With rev-vdW-DF2//r2SCAN+rVV10, we obtain for the reaction Ru(EtCp)2 → C14H17Ru* + H* (by C-H scission; Ru(EtCp)2 = bis(ethylcyclopentadienyl)ruthenium) at a full inhibitor layer of trimethoxy(propyl)silane (bound by Si(nPr)(OMe)3 → SiC5H13O2* + CH2O* + ½ H2; 2.0 per nm²) on bare Mo(110) (1.54 nm² cell) (remark: not checked against measurements; an unconfirmed saddle) a TS energy relative to separated reactants of 0.47 eV, a reaction barrier from the adsorbed state of 1.16 eV and an E$_{TS}$(inhibited) − E$_{TS}$(uninhibited), each at its best site of 3.16 eV.

Calculations on a stack of two antiparallel PtS$_2$ monolayers slipping from the AbC AcB to the AbC BaC stacking sequence (stacking order: bottom → top, anions: uppercase) with optB86b-vdW (remark: not checked against measurements) yield a lattice constant (fixed at the monolayer value) of 3.544 Å, a Δ(V$_{vac}$,top − V$_{vac}$,bottom) of -205.2 mV, a 2D switchable OOP polarization (half the absolute change in dipole moment per area) of 0.908 pC/m, a 2D elastic tensor component C$_{11}$ of one layer of 86.7 N/m and a 2D elastic tensor component C$_{12}$ of one layer of 24.2 N/m.